Simulation summary

compound, symmetry, case, functional, heat of formation [eV/atom], observed
Mg₂AlSbN₄, "I-4, #82", -, r2SCAN, -0.8, -
GaAlO₃, "R32, #155", -, r2SCAN, -2.7, -
Li₃Mn₅Ni₅Ge₅, "I-4m2, #119", -, r2SCAN, -0.3, -
Ag₅Zn₃Al₃, "R3m, #160", -, r2SCAN, 0.0, -
double perovskite tricalcium tungstate, -, -, r2SCAN, -3.1, "formation enthalpy -2933 kJ/mol, or -3.0399 eV/atom (298 K)"
K2PtH4, P4/mmm, -, PBE0, -0.5, -
RuBe₂, "P-62m, #189", -, r2SCAN, -0.4, -
YCoB4, Pbam, -, r2SCAN, -0.6, -
Ir₂TiAl, "I4/mmm, #139", -, r2SCAN, -1.0, -
Au₂HgZn₂, "I4/mmm, #139", -, r2SCAN+rVV10, -0.1, -
TiSnS₄, "P2/m, #10", -, rev-vdW-DF2, -0.8, -
SbTe₂, "C2/m, #12", -, r2SCAN+rVV10, -0.1, -
LiNiAl2, Fm-3m, -, r2SCAN+rVV10, -0.5, -
HgAlSbTe, "Pmn2₁, #31", -, r2SCAN, -0.3, -
Hg₂Se₃S, "P2₁, #4", -, r2SCAN+rVV10, -0.1, -
MgGeS₂, "P-3m1, #164", -, HSE06+D3, -0.9, -
Nb2VO4, Pnnm, -, r2SCAN+U, -2.5, -
Al₄GeO₈, "P4₂/nnm, #134", -, r2SCAN, -2.9, -
K₄TeO₅, "P-1, #2", -, r2SCAN, -1.6, -
Cd₉Ga₄Te₁₁, "Pmm2, #25", -, r2SCAN+rVV10, -0.4, -
Y₃BiTe₂, "Immm, #71", -, r2SCAN+rVV10, -1.4, -
LiCuO₂, "R-3m, #166", -, r2SCAN+U+rVV10, -1.3, -
Fe2RuTe3Se3, P212121, -, r2SCAN+rVV10, -0.3, -
Hg₃S₂O₇, "P2/c, #13", no spin, rev-vdW-DF2, -1.0, -